We ran SOGGA on a (0 1 0)-oriented TaSiC<sub>2</sub> surface (Cm) (6.5 Å thin film) (remark: doubtful) and found that its work function is 4.08 eV.
When stannite Cu<sub>2</sub>HgSnS<sub>4</sub> is calculated with vdW-DF3-opt1, the calculated energy gap between occupied and unoccupied states is 0.045 eV.
When Sb<sub>S</sub> in Hg<sub>2</sub>ZnSTe<sub>2</sub> (I-4m2) (site fraction 1/5) is calculated with r2SCAN+D4 (remark: doubtful), the total spin moment per cell is 0.250 μ_B and the maximum spin magnetic moment on a single atom is 0.047 μ_B.
We ran r2SCAN on neutral V<sub>Y</sub> in LaYRh<sub>4</sub>Si<sub>4</sub> (P4/mmm) (40-atom host supercell, chemical potentials taken from the elemental phases) and found that its energy of formation is 4.44 eV.
When Cl substituting for S (next to 3 Cr and 1 In) in CuInCr4S8 (F-43m) (1 in 16) is calculated with r2SCAN, the a-axis length is 10.13 Å, the average distance from the dopant site to its 4 nearest neighbors is 2.597 Å and the ΔV<sub>atom</sub>/V<sub>atom</sub> is 1.081 %.
We ran r2SCAN+D3(BJ) on MgMn2O8 (P-3m1) and found that its ΔE<sub>f</sub> is -1.51 eV per atom.
When C<sub>N</sub> in Hf<sub>4</sub>ZnN<sub>2</sub>S (P-6m2) (site fraction 1/8) is calculated with MACE-MPA-0 (machine-learned potential), the substitution energy is 1.08 eV.
We ran r2SCAN on the (11-20) surface of LaYPS (R3m) (10.1 Å film) and found that its surface energy is 1.29 J m-2.
When a (1 0 0)-oriented Cu<sub>5</sub>Sn surface (Cmmm) (7.6 Å thin film) is calculated with HSE06 (remark: doubtful: it includes the strain energy of another functional's geometry), the surface energy is 1.15 J m-2.
We ran HSE06 on a (0 0 1)-oriented SrCuO<sub>4</sub> surface (P-1) (6.1 Å thin film) (remark: doubtful: the gap is so narrow that the bands may be crossed or inverted) and found that its calculated bandgap is 0.03 eV.
We ran HSE06 on ordered Rb<sub>0.8</sub>K<sub>0.2</sub>I (I4/mmm) and found that its volume is 50.5 A^3/atom.
We ran HSE12s on a (1 0 0)-oriented YZrGe surface (P4/nmm) (8.3 Å thin film) and found that its work function is 3.44 eV.
We ran PET-OMAD-S (machine-learned potential) on Y<sub>4</sub>AgZn (P4/mmm) and found that its volume is 25.5 A^3/atom.
When neutral V<sub>Sr</sub> in Sr<sub>2</sub>CaPt<sub>6</sub>PdB<sub>2</sub> (P-1) (36-atom host supercell, chemical potentials taken from the elemental phases) is calculated with PBEsol, the energy of formation is 2.54 eV.
We ran r2SCAN on As substituting for O (site 1 of 3) in Ta2O5 (Pmmn) (2.5% As) and found that its total spin moment per cell is 1 μ_B and its maximum spin magnetic moment on a single atom is 0.455 μ_B.
We ran mBEEF on neutral V<sub>Zn</sub> in HfIr<sub>2</sub>Zn (Fm-3m) (32-atom host supercell, chemical potentials taken from the elemental phases) (remark: doubtful: it includes the strain energy of another functional's geometry) and found that its energy of formation is 2.69 eV.
We ran PBEsol on the (0 1 0) facet of In₂CrTeO₈ (Cmmm) (10.3 Å film) and found that its DOS near E<sub>F</sub> (about ±0.2 eV) is 0.307 states/eV per atom, its near-E<sub>F</sub> spin polarization is 95.73 % and its maximum spin magnetic moment on a single atom is 1.860 μ_B.
We ran r2SCAN on CdHg<sub>3</sub>S<sub>3</sub>Se (Amm2) and found that its a-axis length is 4.237 Å, its unit-cell parameter b is 8.465 Å, its lattice parameter c is 11.97 Å, its theoretical density is 6.878 g/cc, its mean distance to the closest neighbouring atom is 2.573 Å and its mean separation ⟨d⟩ between mercury and its 4 closest neighbors is 2.595 Å.
When the (010) surface of AgInSeTe (Cc) (8.8 Å film) is calculated with r2SCAN, the surface energy is 0.30 J m-2.
We ran SCAN+rVV10 on an isolated sheet of V<sub>3</sub>CrSe<sub>8</sub> (R-3m) (1-layer) and found that its total magnetic moment per atom is 0.45 μB/atom.
When HfZrS2Te2 (P2/m) is calculated with MACE-MPA-0+D3(BJ) (machine-learned potential) (remark: without LO-TO splitting), the highest optical phonon frequency at Γ is 278 cm^-1.
When Sc<sub>4</sub>C<sub>2</sub>SSe (P-6m2) is calculated with PBEsol, the DOS near E<sub>F</sub> (about ±0.4 eV) is 0.114 states/eV per atom.
We ran r2SCAN on Sb<sub>As</sub> (site 1 of 2) in ordered InP<sub>0.5</sub>As<sub>0.5</sub> (R3) (site fraction 1/8) and found that its a-axis length is 10.44 Å, its lattice parameter c is 12.76 Å, its average distance from the dopant site to its 4 nearest neighbors is 2.825 Å and its ΔV<sub>atom</sub>/V<sub>atom</sub> is 1.327 %.
When a (1 0 0)-oriented BeCdSn<sub>2</sub>As<sub>4</sub> surface (I-4) (5.8 Å thin film) is calculated with HSE06, the conduction band minimum below the vacuum level is 4.07 eV.
When neutral V<sub>Hg</sub> (site 3 of 3) in CdHg<sub>3</sub>Zn<sub>3</sub>Te<sub>7</sub> (R3m) (42-atom host supercell, chemical potentials taken from the elemental phases) is calculated with r2SCAN (remark: doubtful), the energy of formation is 1.44 eV.
We ran PBEsol on Cd<sub>2</sub>AlIn<sub>3</sub>O<sub>8</sub> (R-3m) and found that its Voigt–Reuss–Hill shear modulus is 51.77 GPa, its Hill Young's modulus E<sub>H</sub> is 138.9 GPa, its maximum zone-centre vibrational frequency of the computational cell is 611.8 cm^-1, its enthalpy of mixing ΔH<sub>mix</sub> from the Fd-3m end members CdIn<sub>2</sub>O<sub>4</sub> and CdAl<sub>2</sub>O<sub>4</sub> is 27.38 meV atom⁻¹, its Poisson's ratio (Hill) is 0.342 and its polycrystalline longitudinal sound velocity is 5.704 km/s.
We ran DD-RSH-CAM on a neutral I vacancy (1-fold site) in H2Pb3O3I2 (P-1) (40-atom cell) and found that its calculated widest DOS gap near the Fermi level E<sub>F</sub> is 2.015 eV, its calculated energy gap between occupied and unoccupied states is 1.328 eV, its total spin moment per cell is 1 μ_B and its maximum spin magnetic moment on a single atom is 0.133 μ_B.
When an isolated sheet of InBr<sub>3</sub> (C2/m) (1-layer) is calculated with evGW0@PBEsol, the calculated min. direct gap is 5.991 eV.
When LaNiO<sub>3</sub> (C2/c) is calculated with PBEsol (remark: doubtful), the total magnetic moment per atom is 0.00 μB/atom.
We ran PET-OMat-S (machine-learned potential) on neutral V<sub>Fe</sub> (site 1 of 4) in ScFe<sub>8</sub>Al<sub>3</sub> (P3m1) (36-atom host supercell, chemical potentials taken from the elemental phases) and found that its energy of formation is 1.74 eV.
We ran r2SCAN+SOC on the (100) surface of HfZr5N5 (C2/m) (9.6 Å film) and found that its work function is 2.95 eV.
When neutral V<sub>O</sub> (site 1 of 3) in BaSe<sub>2</sub>O<sub>5</sub> (C2/c) (32-atom host supercell, chemical potentials taken from the elemental phases) is calculated with MACE-MPA-0 (machine-learned potential) (remark: doubtful: it includes the strain energy of another functional's geometry), the energy of formation is 2.12 eV.